Computed values

Calculations on dolomite-type MgCdC<sub>2</sub>O<sub>6</sub> with HSE06 yield a calculated smallest valence-to-conduction band gap at the same k-point of 6.463 eV.

Calculations on monoclinic SnGe<sub>3</sub>Se<sub>3</sub>Te in Pm (under biaxial strain of -1.2% in the (001) plane) with r2SCAN+rVV10 yield a calculated smallest valence-to-conduction band gap at the same k-point of 0.769 eV.

Calculations on trigonal Mg<sub>6</sub>S<sub>2</sub>SeTe<sub>3</sub> in P3m1 with r2SCAN yield a calculated smallest valence-to-conduction band gap at the same k-point of 2.116 eV.

With HSE06, we obtain for triclinic ScBiS<sub>3</sub> in P-1 a calculated smallest valence-to-conduction band gap at the same k-point of 2.454 eV.

Calculations on ZnTiN2 in I-42d with MS1 yield a calculated smallest valence-to-conduction band gap at the same k-point of 2.826 eV.

With LDA, we obtain for trigonal PbSb<sub>2</sub>O<sub>6</sub> in P-31m ((0001) biaxial strain, ε<sub>∥</sub> = -4.5%, ε<sub>⊥</sub> = 0) a calculated smallest valence-to-conduction band gap at the same k-point of 2.289 eV.

With mBJ, we obtain for monoclinic Ga<sub>2</sub>Al<sub>4</sub>P<sub>3</sub>As<sub>3</sub> in Pm (under biaxial strain of -1% in the (001) plane) a calculated smallest valence-to-conduction band gap at the same k-point of 2.029 eV.

With HSE06, we obtain for PbB2HfO6 in R-3 a calculated smallest valence-to-conduction band gap at the same k-point of 5.861 eV and a reciprocal of the direction-averaged inverse hole effective mass of 1.483 m_e.

With PBEsol, we obtain for cubic ordered Sc<sub>0.25</sub>In<sub>0.75</sub>N in Pm-3m a calculated smallest valence-to-conduction band gap at the same k-point of 0.831 eV.

With HSE06, we obtain for orthorhombic Ag<sub>2</sub>SiO<sub>3</sub> in P2<sub>1</sub>2<sub>1</sub>2<sub>1</sub> ((001) biaxial strain, ε<sub>∥</sub> = +1.5%, ε<sub>⊥</sub> = 0) a calculated smallest valence-to-conduction band gap at the same k-point of 2.057 eV.

Calculations on rhombohedral KBiSn<sub>2</sub>O<sub>6</sub> in R3 with BEEF-vdW yield a calculated smallest valence-to-conduction band gap at the same k-point of 1.963 eV.

Calculations on monoclinic MgBeSnPbAs<sub>4</sub> in C2 with evGW0@r2SCAN (remark: doubtful) yield a calculated smallest valence-to-conduction band gap at the same k-point of 0.560 eV.

Calculations on Cd4Hg6TeS3Se6 in Pm with B1WC (remark: doubtful) yield a calculated smallest valence-to-conduction band gap at the same k-point of 0.307 eV.

Calculations on stannite Cu2ZnSiS4 in I-42m (-1.6% biaxial strain in the (110) plane) with HSE06 yield a calculated smallest valence-to-conduction band gap at the same k-point of 2.534 eV, a median energy of optical transitions of 7.339 eV, a total energy per atom referenced to zero strain of 4.140 meV per atom and an avg. in-plane stress (+ = tension) of -2.260 GPa. As measured, unstrained Cu2ZnSiS4 (wurtz-stannite, Pmn21) has a smallest direct gap of 3.32 eV (300 K).

Calculations on MgCdHfO4 in Imma (on the lattice of MgZnHfO4) with evGW@r2SCAN yield a calculated smallest valence-to-conduction band gap at the same k-point of 5.482 eV.

Calculations on monoclinic Cd<sub>4</sub>Mg<sub>2</sub>SeTe<sub>5</sub> in Cm with N12 yield a calculated smallest valence-to-conduction band gap at the same k-point of 1.011 eV.

Calculations on wurtzite ZnO in P63mc with HSE06 yield a calculated smallest valence-to-conduction band gap at the same k-point of 2.347 eV. Measurements on it find a band gap of 3.2 eV (wurtzite).

With LDA, we obtain for rhombohedral ordered Mg<sub>0.375</sub>Cd<sub>0.625</sub>S in R3m a calculated smallest valence-to-conduction band gap at the same k-point of 1.542 eV.

Calculations on C10H6Se2 in P-1 with HSEsol yield a calculated smallest valence-to-conduction band gap at the same k-point of 3.155 eV.

With r2SCANh, we obtain for B4P3As in P3m1 (+1.2% shear strain between [11-20] and [1-100]) a calculated smallest valence-to-conduction band gap at the same k-point of 3.118 eV.

Calculations on CaPdO3 in P63mc (on the lattice of CaNiO3) with evGW0@r2SCAN yield a calculated smallest valence-to-conduction band gap at the same k-point of 3.496 eV.

With r2SCAN, we obtain for orthorhombic GaIn<sub>2</sub>N<sub>3</sub> in Imm2 a calculated smallest valence-to-conduction band gap at the same k-point of 0.353 eV.

With HSE06, we obtain for tetragonal B<sub>2</sub>PAs in I-42d (+0.8% [001] uniaxial strain) a calculated smallest valence-to-conduction band gap at the same k-point of 2.145 eV, a reciprocal of the direction-averaged inverse hole effective mass of 0.265 m_e, a total energy per atom referenced to zero strain of 0.733 meV per atom and a σ<sub>uniaxial</sub> (tensile > 0) of 2.422 GPa.

Calculations on orthorhombic CsSr<sub>2</sub>BiO<sub>5</sub> in Immm (constrained to the RbSr<sub>2</sub>BiO<sub>5</sub> lattice) with GW (G0W0 from r2SCAN) yield a calculated smallest valence-to-conduction band gap at the same k-point of 3.344 eV.